First-principles data

| crystal | symmetry | case | functional | result | experimental value |
|---|---|---|---|---|---|
| SmIrIn intermetallic | #62 | (210) slab | RPBE | energy of carbon adsorption with the revised Perdew–Burke–Ernzerhof (RPBE) functional 2.82 eV | - |
| MnO2 (manganese oxide) | #60 | - | r2SCAN+U | E_f -1.82 eV/atom | MnO2 (pyrolusite, P42/mnm): formation enthalpy -520.9 kJ/mol (298 K) |
| Nb2TeSe3I4 | Pc | - | r2SCAN+rVV10 | magnetic moment 0.00 Bohr magnetons per atom | - |
| Zr15WN16 (zirconium tungsten nitride) | #229 | (100) slab | RPBE | energy of hydrogen adsorption with the revised Perdew–Burke–Ernzerhof (RPBE) functional -0.78 eV | - |
| Ca5Al2 intermetallic | #72 | - | r²SCAN | V/N 32.0 A^3/atom | - |
| Zn6ScTi2O4N5 | #36 | (010) slab | r²SCAN | r2SCAN energy change on adsorption of CH4 without dissociation -0.39 eV | - |
| MgTaN2 (magnesium tantalum nitride) | #194 | - | r²SCAN | E_f -1.30 eV/atom | - |
| W2NiRu intermetallic | #123 | - | r²SCAN | G 132 GPa; Young modulus 346 GPa | - |
| RaLaTi2O6 (radium lanthanum titanium oxide) | #221 | - | r2SCAN+rVV10 | V/N 12.6 A^3/atom | - |
| Sr5Mg21Ge15 (strontium magnesium germanide) | #83 | - | r²SCAN | G 37 GPa; Young modulus 90 GPa | - |
| RbTa2O5F | #119 | - | r²SCAN | V/N 16.1 A^3/atom | - |
| La4Ni3Ir intermetallic | #44 | - | r²SCAN | E_f -0.41 eV/atom | - |